monoclinic ZrO2 (P21/c, monoclinic), ruthenium atom occupying a zirconium lattice site, net spin moment: 3 μB for charge +1, 2 μB for charge 0 by HSE06 hybrid DFT -> offset ΔQ of the potential energy curve minima for charge states +1 and 0 1.54 amu^½ Å, largest atomic displacement between the +1 and 0 charge states 0.15 Å
monoclinic HfO2 (P21/c, monoclinic), oxygen vacancy, O site surrounded by 3 Hf atoms averaging 2.08 Å away, m_tot(q = +2) = 0 μB, m_tot(q = +1) = 1 μB by HISS (remark: such values missed their lab check) -> lattice relaxation energy in charge state +2, starting from the relaxed structure of charge state +1 1.35 eV, Huang–Rhys factor S for relaxation in charge state +2 from the geometry of charge state +1 45, effective mode energy in charge state +2, one-dimensional +2/+1 configuration coordinate 26 meV, lattice relaxation energy in charge state +1, starting from the relaxed structure of charge state +2 1.35 eV, Huang–Rhys factor S for relaxation in charge state +1 from the geometry of charge state +2 43, effective mode energy in charge state +1, one-dimensional +2/+1 configuration coordinate 27 meV
HBr adsorbed on single-layer WS2 without a substrate, molecularly adsorbed at 0.72 per nm² by rev-vdW-DF2//r²SCAN+rVV10 (remark: not checked against measurements) -> E_ads (negative for stable adsorption) -0.17 eV
gas-phase dissociative electron attachment e⁻ + Al(iPr)2 → Al(iPr) + iPr⁻ by CCSD(T)//ωB97X-D3(BJ) (remark: not checked against measurements) -> thermochemical reaction threshold ΔE(0 K) 1.68 eV